HISS predicts that CrB-type zirconium monosilicide (-2% axial strain in the [001] direction) has a computed band gap of 0.00 eV. As measured, unstrained ZrSi (B27, Pnma) has a band gap of 0 eV (metallic, no gap).
Stillinger-Weber (force field) gives CdZn3Se3Te in Ima2 a transverse speed of sound in a polycrystal of 2.360 km/s and an elastic Debye temperature of 267.0 K.
r2SCAN predicts that trigonal HfGeSi2O8 in P3 has a lattice constant a of 5.279 Å, a lattice constant c of 9.248 Å, a density of 3.239 g/cm³, a mean distance to the nearest neighbour of 1.650 Å, a shortest distance from Hf to its first shell of neighbours of 1.924 Å and a longest distance from Hf to its first shell of neighbours of 1.936 Å.
PBEsol+DMFT gives trigonal HfNbCGe in P-3m1 a largest lasting moment of a d shell in the paramagnet of 0.074 μB, a largest instantaneous moment of a d shell of 1.692 μB and a mass enhancement of the quasiparticles of 1.036.
LDA gives SrPtSn3 in I4mm (on the lattice of SrPtGe3) a computed band gap of 0.00 eV.
revTPSS gives tetragonal Ti2Co3Al3 in P4mm (remark: doubtful: it includes the strain energy of another functional's geometry) an energy of formation of -0.39 eV/atom.
GFN1-xTB (tight binding) gives brookite (titanium dioxide) a computed smallest direct gap of 2.123 eV. As measured, TiO2 (Pbca) has a band gap of 3.3 eV (brookite, approximate value).
optPBE-vdW gives cubic NpAl3 in Pm-3m a net moment of 0.00 μB/atom.
MACE-MPA-0 (machine-learned potential) predicts that rhombohedral CuGeBiSe in R3m has an elastic constant C44 of 9.73 GPa, a Poisson's ratio (Hill average) of 0.357, a longitudinal speed of sound in a polycrystal of 3.173 km/s, a transverse speed of sound in a polycrystal of 1.495 km/s and an elastic Debye temperature of 167.7 K.
r2SCAN gives monoclinic V3SnGe5 in C2 a volume of 15.3 Å³/atom.
HSE06 gives tetragonal Mo3Si2 in P4/mbm a volume of 14.0 Å³/atom.
PBEsol predicts that tetragonal Li3BiO4 in I-42m has an elastic constant C33 of 74.06 GPa, an elastic constant C44 of 43.65 GPa and a Poisson's ratio (Hill average) of 0.321.
r2SCAN+D3(BJ) predicts that trigonal TiPt3Se6Te2 in P3m1 (at the lattice parameters of HfPt3Se6Te2) has a net moment of 0.01 μB/atom.
HSE06 predicts that SrPdBr6 in R-3 has a volume of 31.2 Å³/atom.
PET-OMAD-S+D3(BJ) (machine-learned potential) gives rhombohedral NaLuTe2 in R-3m an energy of formation of -1.08 eV/atom.
rVV10 predicts that orthorhombic RuF2I2 in Cmmm has a net moment of 0.00 μB/atom.